Formula, Space group, Case, Functional, Result
In3NAsSb, Cm, Cm order with 33% unlike pairs, HSEsol, "near-Fermi-level density of states (DOS, window half-width ≈ 0.4 eV) 0.140 states/eV per atom"
Zr2TiCo3Cu6, Cmmm, -, r2SCAN, "near-Fermi-level density of states (DOS, window half-width ≈ 0.4 eV) 0.374 states/eV per atom; ΔE vs. Fmmm order 1.112 meV per atom"
CrV11, "Cmmm, orthorhombic", -, r2SCAN, "near-Fermi-level density of states (DOS, window half-width ≈ 0.4 eV) 1.477 states/eV per atom"
Li3NaO4Pt, "Cm, monoclinic", Cm order with 58% unlike pairs, WC, "near-Fermi-level density of states (DOS, window half-width ≈ 0.4 eV) 0.728 states/eV per atom"
NbS6SnZr, "P-31c, trigonal", -, TASK, "near-Fermi-level density of states (DOS, window half-width ≈ 0.4 eV) 0.233 states/eV per atom"
NiPt, "R-3m, rhombohedral", no spin, LDA, "near-Fermi-level density of states (DOS, window half-width ≈ 0.4 eV) 1.914 states/eV per atom; E − E(FM start) 33.70 meV per Ni atom"
MoNbSe4, "Pmma, orthorhombic", -, rev-vdW-DF2, "near-Fermi-level density of states (DOS, window half-width ≈ 0.4 eV) 0.573 states/eV per atom"
Ga12Mo, "Im-3, cubic", -, HSE06, "near-Fermi-level density of states (DOS, window half-width ≈ 0.4 eV) 0.241 states/eV per atom"
Mn3Zn11, "Immm, orthorhombic", -3% biaxial strain in the (001) plane, r2SCAN, "near-Fermi-level density of states (DOS, window half-width ≈ 0.4 eV) 0.353 states/eV per atom; spin polarization around the Fermi energy -37.82 %; maximum local spin moment 3.808 μB"
ordered ZrNbTa2Si0.5Ge1.5, "I4mm, tetragonal", -, r2SCAN, "near-Fermi-level density of states (DOS, window half-width ≈ 0.4 eV) 0.405 states/eV per atom"
Ba4Rh2AgAuN2, P4/mmm, P4/mmm order with 0% unlike pairs, optB88-vdW, "near-Fermi-level density of states (DOS, window half-width ≈ 0.4 eV) 0.423 states/eV per atom"
ordered Zr0.5Ti2.5O4, "Cmmm, orthorhombic", -, r2SCAN, "near-Fermi-level density of states (DOS, window half-width ≈ 0.4 eV) 0.390 states/eV per atom"
FeMn3Ni3, "P1, triclinic", -, r2SCAN, "near-Fermi-level density of states (DOS, window half-width ≈ 0.4 eV) 0.956 states/eV per atom; maximum local spin moment 3.325 μB"
Au2Nb3V, "P-1, triclinic", -, MS-B86bl, "near-Fermi-level density of states (DOS, window half-width ≈ 0.4 eV) 0.703 states/eV per atom"
ordered Ge2.5Si1.5C3, "Cm, monoclinic", -2% biaxial strain in the (001) plane, LDA, "near-Fermi-level density of states (DOS, window half-width ≈ 0.4 eV) 0.099 states/eV per atom"
S2ScSr, "Imma, orthorhombic", P-1 order, HSE06, "near-Fermi-level density of states (DOS, window half-width ≈ 0.4 eV) 0.331 states/eV per atom"
Ag3Ga2BiSe6, C2/m, on the lattice of Ag3InGa2Se6, vdW-DF, "near-Fermi-level density of states (DOS, window half-width ≈ 0.4 eV) 0.124 states/eV per atom"
Ti10B5CSi4, Pm, -, HSE06, "near-Fermi-level density of states (DOS, window half-width ≈ 0.4 eV) 0.332 states/eV per atom"
AlB2-type vanadium diboride, "P6/mmm, hexagonal", -, r2SCAN, "near-Fermi-level density of states (DOS, window half-width ≈ 0.4 eV) 0.364 states/eV per atom"
AsB4Ga2N5, "P3m1, trigonal", -, rVV10, "near-Fermi-level density of states (DOS, window half-width ≈ 0.4 eV) 0.139 states/eV per atom"
AlIrLiNb, "P-42m, tetragonal", +1.6% biaxial strain in the (100) plane, MN15-L, "near-Fermi-level density of states (DOS, window half-width ≈ 0.4 eV) 0.246 states/eV per atom"
Ti5Pb3, P63/mcm, +2.4% uniaxial strain along [0001], LDA, "near-Fermi-level density of states (DOS, window half-width ≈ 0.4 eV) 1.148 states/eV per atom"
ordered Hf0.75Ti0.25RhSi, "Cm, monoclinic", -, PBEsol, "near-Fermi-level density of states (DOS, window half-width ≈ 0.4 eV) 0.638 states/eV per atom; ΔE vs. Pm order 0.945 meV per atom"
Ca3Cl2Cu2O4, "I4/mmm, tetragonal", -1% biaxial strain in the (100) plane, rev-vdW-DF2, "near-Fermi-level density of states (DOS, window half-width ≈ 0.4 eV) 0.144 states/eV per atom"